Hf3Zr2S5Se5 [Cm, monoclinic], ultrathin sheet, N = 2 layers; r2SCAN+rVV10; ionization potential: 6.12 eV
AgZnPS3O [P1, triclinic]; PBEsol; energy of formation: -0.69 eV per atom
WMo4S4Se6 [Cm], sheet, 2 layers; rVV10; computed smallest direct gap: 1.301 eV
Bi2OSF2 [Pmc2_1, orthorhombic]; r2SCAN; energy of formation: -1.62 eV per atom
In3Al5N8 [Cm, monoclinic], neutral vacant In site (VIn) (site 3 of 3), 48-atom cell, chemical potentials of the pure elements; AM05 (remark: doubtful: it includes the strain energy of another functional's geometry); defect formation energy: 6.14 eV
HfMoSn3Se10 [Cm, monoclinic], ultrathin sheet, N = 2 layers; r2SCAN+rVV10; density of states within about 0.2 eV of the Fermi level: 0.267 states/eV per atom
GdPd2Ga2Si [Cmmm, orthorhombic]; PBEsol; energy of mixing from GdPd2Ga3 and GdPd2Si3 in the P6/mmm structure: -21.95 meV/atom; Poisson's ratio (Hill average): 0.291; longitudinal speed of sound in a polycrystal: 4.926 km/s; transverse speed of sound in a polycrystal: 2.673 km/s; elastic Debye temperature: 347.1 K
NbSi4C5 [I-4m2, tetragonal], neutral vacant C site (VC) (site 3 of 3), 50-atom cell, chemical potentials of the pure elements; r2SCAN; defect formation energy: 0.36 eV
ZrTi4N2 [R-3m, rhombohedral], neutral vacant Zr site (VZr), supercell size: 28 atoms; r2SCAN; density of states within about 0.4 eV of the Fermi level: 0.782 states/eV per atom
HfIn2 [Cmmm, orthorhombic]; r2SCAN+SOC; computed band gap: 0.00 eV
Cd6ZnTe7 [R3m, rhombohedral], neutral interstitial O atom (O(i)), 42-atom cell, chemical potentials of the pure elements; r2SCAN+rVV10 (remark: doubtful: it includes the strain energy of another functional's geometry); defect formation energy: -0.84 eV
CaRuPtSi2 [I-4m2, tetragonal], substitutional Al on the Si site (AlSi), 1 of 10 replaced; r2SCAN; substitution energy: 0.44 eV